DFT results

NaP3O8 [C2/m]
functional: r²SCAN
average Na-site bond length (2 nearest neighbors): 2.404 angstrom

Ag<sub>2</sub>NaRbSe<sub>2</sub> [C2/m, no. 12]
functional: HSE06
average Na-site bond length (2 nearest neighbors): 2.826 angstrom

AuCaGeNaS<sub>4</sub> [C2, no. 5]
functional: PBEsol
average Na-site bond length (2 nearest neighbors): 2.760 angstrom